Simulation summary

formula & space group & system & method & result \\
\hline
Zn₆IrMg₂ & No. 136 & - & r²SCAN & n(Ir 5d) per atom summed over filled states 8.7; normalized first moment of the occupied Ir 5d projected density of states about E_F -2.59 eV; n(Zn 3d) per atom summed over filled states 10; normalized first moment of the occupied Zn 3d projected density of states about E_F -7.80 eV \\
BaPdGe3 & I4mm & - & r²SCAN & formation enthalpy -0.58 eV atom⁻¹ \\
Mn₃WP₆O₂₄ & No. 146 & - & r2SCAN+U & E_VBM − E_VBM(opposite spin) 0.02 eV; opposite-spin conduction band edge above the CBM 0.17 eV \\
KSi₂P₃ & No. 15 & - & r²SCAN & pressure derivative of the band gap -8.7 meV/GPa; calculated dE_g/d ln V 0.39 eV; calculated hydrostatic deformation potential of the lowest direct gap (dE/d ln V) 0.75 eV; B 44.7 GPa \\
CoMg₄Y₉ & No. 194 & - & r²SCAN & formation enthalpy -0.09 eV atom⁻¹ \\
EuAg2GeSe4 & I222 & 151Eu Mössbauer spectrum & r2SCAN+rVV10 & Eu Mössbauer isomer shift with respect to EuF₃ -13.7 mm/s; Eu quadrupole coupling constant -7.16 mm/s; europium electric field gradient (V_zz) -5.70 ×10²¹ V/m²; EFG asymmetry parameter η at the Eu site 0.08 \\
Sn₄RhMg & No. 140 & - & r²SCAN & d_NN(Rh–Sn) 2.86 Å; d_NN(Mg–Rh) 2.92 Å \\
C₉H₁₀ClFO₂S & No. 2 & - & r2SCAN+rVV10 & formation enthalpy -0.30 eV atom⁻¹ \\
NiFr₂O₂ & No. 139 & - & r2SCAN+U+rVV10 & formation enthalpy -1.19 eV atom⁻¹ \\
ZnCaCl₄ & No. 88 & - & r²SCAN & conduction-band effective mass 0.53 m_0 \\
Ba3Zn2Si2 & C2/m & - & r²SCAN & formation enthalpy -0.35 eV atom⁻¹ \\
Rh3P2 & P-4m2 & - & r²SCAN & σ_abs/V for a small spherical nanoparticle in water at λ = 400–700 nm 9.9 μm²/μm³; σ_abs/V for a small spherical nanoparticle in water at λ = 700–1350 nm 5.8 μm²/μm³ \\
IrRhCaP₂ & No. 154 & - & r²SCAN & Pugh's ratio B/G 2.66; speed of longitudinal sound waves 5.36 km/s; speed of sound (transverse waves) 2.68 km/s; Debye-averaged speed of sound 3.01 km/s; Debye characteristic temperature 344 K; lower limit of lattice thermal conductivity 0.88 W/(m K) \\
Ga₅Au₂Ca & No. 12 & - & r²SCAN & formation enthalpy -0.35 eV atom⁻¹ \\
HfLaP₂ & No. 166 & - & r²SCAN & d_NN(Hf–P) 2.67 Å; d_NN(La–P) 2.95 Å \\
C₃₂H₃₀Cl₂N₆Pd & No. 5 & - & r2SCAN+rVV10 & n(N 2p) per atom summed over filled states 2.9; N 2p-band center vs. VBM (occupied states) -5.90 eV; n(H 1s) per atom summed over filled states 0.7; H 1s-band center vs. VBM (occupied states) -5.74 eV; n(Pd 4d) per atom summed over filled states 8.8; Pd 4d-band center vs. VBM (occupied states) -1.42 eV \\
Cu₂O₅Se & No. 15 & - & r2SCAN+U & energy above hull (E_hull) 63 meV atom⁻¹; crystallographic density D_x 5.11 g/cc \\
Cu₂Sr₂S₃ & No. 12 & - & r²SCAN & average net Bader charge per Sr atom 1.52 e; average net Bader charge per Cu atom 0.38 e; average net Bader charge per S atom -1.27 e \\
RhV₁₂Ge₃ & No. 47 & - & r²SCAN & plasma energy 2.31 eV; Fermi velocity v_F (rms) 1.65 ×10⁵ m/s; product of resistivity and mean free path 16.7 ×10⁻¹⁶ Ω m²; minimum plasma frequency 2.14 eV; plasma frequency along the direction where it is highest 2.47 eV; ρλ along the most favorable axis 14.0 ×10⁻¹⁶ Ω m² \\
Ru₄Mg₁₇Ce₂ & No. 121 & - & r²SCAN & g(E_F) 0.44 per eV per atom \\
SbI₂Cl & No. 44 & - & r2SCAN+rVV10 shifted to the HSE06 gap & refractive index along the a axis at 589 nm 3.28; n (E ∥ b, λ = 589 nm) 3.02; n_c(589 nm) 2.41 \\
Cs2Fe(SO4)2·6H2O & P21/c & - & r2SCAN+U & elastic stiffness constant C44 8.2 GPa; elastic stiffness constant C55 12.9 GPa; elastic stiffness constant C66 5.3 GPa; elastic stiffness constant C15 -6.6 GPa; elastic stiffness constant C25 0.8 GPa; elastic stiffness constant C35 -4.3 GPa \\
Ag4S2F3 & C2/c & - & r²SCAN & N_4d(E_F) of Ag in states/(eV·Ag atom) 0.21; N_3p(E_F) of S in states/(eV·S atom) 0.59; N_2p(E_F) of F in states/(eV·F atom) 0.060 \\
kappa-NiMo₄Hf₉ & - & - & r²SCAN & shear modulus μ 54.8 GPa; Young's modulus 147 GPa; ν 0.34; crystallographic density D_x 12.4 g/cc; B 149 GPa; universal anisotropy factor A_U 0.01 \\